First-principles data

Q: What does PBEsol (partly with r2SCAN force constants) + T-matrix and Boltzmann transport give for a Sn substitutional on C (Sn_C) in 3C-SiC [F4̄3m] (zero net charge) (remark: the same calculation in r2SCAN missed its lab check; may not be converged in the phonon mesh; rough, as it's largely extrapolated to long waves)?
A: The 300 K lattice thermal conductivity at a defect density of 1E21 cm-3 is 51.2 W/m·K.

Q: What does HSE06 (partly with r2SCAN force constants) + T-matrix and Boltzmann transport give for an Al substitutional on B (Al_B) in zinc-blende BAs (neutral, defect concentration 1 × 10²⁰ cm⁻³) (remark: the same calculation in r2SCAN missed its lab check)?
A: The LTC at 300 K with a 20 nm boundary MFP is 19.4 W/m·K, the LTC at 300 K with a 100 nm boundary MFP is 54.3 W/m·K and the LTC at 300 K with a 1000 nm boundary MFP is 118 W/m·K.

Task: estimate the PBEsol (partly with r2SCAN force constants) + T-matrix and Boltzmann transport result for a Nb substitutional on In (Nb_In) in ZnInGaO₄ [R3m] (ordered structure, charge state +2, phonon-carrier scattering neglected, defect concentration 1×10²⁰ cm⁻³, directionally averaged) (remark: the same calculation in r2SCAN missed its lab check on dopants that give free carriers; the defect's scattering is probably a little low; the change in the bonds probably reaches beyond the atoms calculated; the real, disordered material conducts heat much less well).
Answer: lattice thermal conductivity at 300 K with defect scattering from force-constant changes only 18.6 W/m·K

Task: estimate the PBEsol (partly with r2SCAN force constants) + T-matrix and Boltzmann transport result for a Pb substitutional on Al (Pb_Al) in w-AlN (defect charge -1, conc. 1E20 cm-3, w/o free-carrier scattering, directional avg.) (remark: the same calculation in r2SCAN missed its lab check on dopants that give free carriers).
Answer: phonon thermal conductivity at 300 K with the defect's mass mismatch but unchanged force constants 110 W/m·K

Task: estimate the HSE06 (partly with r2SCAN force constants) + T-matrix and Boltzmann transport result for Fe on C's site in C [Fd-3m] (neutral) (remark: the same calculation in r2SCAN missed its lab check; from a small supercell, whose images affect the defect strongly).
Answer: lattice heat conductivity for 1 × 10¹⁷ defects per cubic centimetre at 300 K 2590 W/m·K, lattice thermal conductivity (LTC) with 1 × 10^18 defects/cm^3 at T = 300 K 2420 W/m·K, k_L (300 K, defect conc. 1e19 cm⁻³) 1720 W/m·K and κ_latt(300 K) at a defect concentration of 1×10²⁰ cm⁻³ 691 W/m·K

Q: What does PBEsol (partly with r2SCAN force constants) + T-matrix and Boltzmann transport give for Zn on Sn's site in rutile SnO2 [P42/mnm] (charge -2, no free-carrier scattering, 1e20 defects/cm³, averaged over directions) (remark: the same calculation in r2SCAN missed its lab check on dopants that give free carriers; the defect's scattering is probably a little low; the change in the bonds probably reaches beyond the atoms calculated)?
A: The LTC at 300 K with a 20 nm boundary MFP is 9.65 W/m·K, the LTC at 300 K with a 100 nm boundary MFP is 17.3 W/m·K and the LTC at 300 K with a 1000 nm boundary MFP is 26.2 W/m·K.

Q: What does PBEsol (partly with r2SCAN force constants) + T-matrix and Boltzmann transport give for a Mg substitutional on Ga (Mg_Ga) in zinc-blende GaAs [F4̄3m] (1×10²⁰ cm⁻³ of defects in the -1 charge state, neglecting phonon-carrier scattering) (remark: the same calculation in r2SCAN missed its lab check on dopants that give free carriers)?
A: The phonon thermal conductivity at 300 K with the defect's mass mismatch but unchanged force constants is 32.2 W/m·K.

Task: estimate the r2SCAN + T-matrix and Boltzmann transport result for a Sb substitutional on P (Sb_P) in ZB InP (neutral, defect concentration 1 × 10²⁰ cm⁻³) (remark: this method missed its lab check).
Answer: phonon thermal conductivity at 300 K with the defect's mass mismatch but unchanged force constants 33.4 W/m·K and lattice thermal conductivity at 300 K with defect scattering from force-constant changes only 44.7 W/m·K

Task: estimate the r2SCAN + T-matrix and Boltzmann transport result for Al on In's site in bixbyite In2O3 [Ia-3] (S6-symmetric In site, charge +2, no free-carrier scattering, 1e20 defects/cm³) (remark: this method missed its lab check on dopants that give free carriers; the defect's scattering is probably a little low).
Answer: LTC at 300 K with a 20 nm boundary MFP 3.13 W/m·K, LTC at 300 K with a 100 nm boundary MFP 4.72 W/m·K and LTC at 300 K with a 1000 nm boundary MFP 7.57 W/m·K

Task: estimate the PBEsol (partly with r2SCAN force constants) + T-matrix and Boltzmann transport result for a Li substitutional on Ga (Li_Ga) in beta-Ga₂O₃ (Ga_tet site, -2 charge state, n_def = 1×10²⁰ cm⁻³, scattering by free carriers not included, isotropic average) (remark: the same calculation in r2SCAN missed its lab check on dopants that give free carriers; the defect's scattering is probably a little low; the change in the bonds probably reaches beyond the atoms calculated).
Answer: lattice thermal conductivity at 300 K with defect scattering from force-constant changes only 14.5 W/m·K

Q: What does r2SCAN + T-matrix and Boltzmann transport give for Re on Si's site in diamond cubic Si [Fd-3m] (charge -1, no free-carrier scattering, 1e20 defects/cm³) (remark: this method missed its lab check on dopants that give free carriers)?
A: The LTC at 300 K with a 20 nm boundary MFP is 13.1 W/m·K, the LTC at 300 K with a 100 nm boundary MFP is 24.2 W/m·K and the LTC at 300 K with a 1000 nm boundary MFP is 34.4 W/m·K.

Q: What does HSE06 (partly with r2SCAN force constants) + T-matrix and Boltzmann transport give for the O vacancy in baddeleyite-type HfO₂ (four-coordinate oxygen site, q = +2, without phonon-carrier scattering, defect density 1 × 10²⁰ cm⁻³, orientational average) (remark: the same calculation in r2SCAN missed its lab check on dopants that give free carriers; the defect's scattering is probably a little low; the host's anharmonic force constants fit less well than usual; a lower structure may have been missed; this charge state may not be the stable one)?
A: The LTC at 300 K with a 20 nm boundary MFP is 4.49 W/m·K, the LTC at 300 K with a 100 nm boundary MFP is 6.53 W/m·K and the LTC at 300 K with a 1000 nm boundary MFP is 8.92 W/m·K.